Simulation summary

Within r²SCAN, Sr5Sn3 intermetallic [I4/mcm] is found to have an E_f of -0.76 eV per atom. CaGeF6 [Fm-3m] was studied in r2SCAN+rVV10, where its E_f equals -3.31 eV per atom.